compound; space group; case; functional; result
Yb₂ScInO (ytterbium scandium indium oxide); P4/mmm, No. 123; -; WC; computed energy gap 0.00 eV
Ge₅SSe₂Te₂; R3m, No. 160; -; PBEsol; "calculated density 5.937 g/cc; lattice parameter a 4.006 angstrom"
Ga₂AlB₂P₅; R3m, No. 160; -; TASK; direction-averaged hole mass mh (harmonic mean) 0.289 m_e
zinc hexafluorotitanate; Fm-3m, No. 225; -1.5% biaxial strain in the (001) plane; r2SCAN50; computed energy gap 10.88 eV
Ba₂CaSe₃ (barium calcium selenide); P-3m1, No. 164; on the lattice of Ba2CaS3; HSE06; computed lowest direct band-gap energy E_dir 2.993 eV
BaSrCuO₂Se; I4/mmm, No. 139; +1% biaxial strain in the (001) plane; PET-MAD-S 1.6 (machine-learned potential); "strain energy per atom 2.417 meV atom⁻¹; mean biaxial stress (tension positive) 2.016 GPa"
Al7As6Sb; R3m; -; PBEsol; volume per atom 23.7 Å^3/atom
SnGe₁₂Si₃; P3m1, No. 156; +3% biaxial strain in the (0001) plane, other dimensions held; PBEsol; "strain energy per atom 21.05 meV atom⁻¹; mean biaxial stress (tension positive) 4.507 GPa"